DFT-LDA predicts that As$_{Se}$ in Mg$_4$SeTe$_3$ [#115] (1/4 substitution) has a M$_{tot}$ per cell of 1 Bohr magnetons and a largest atomic spin magnetic moment of 0.304 Bohr magnetons.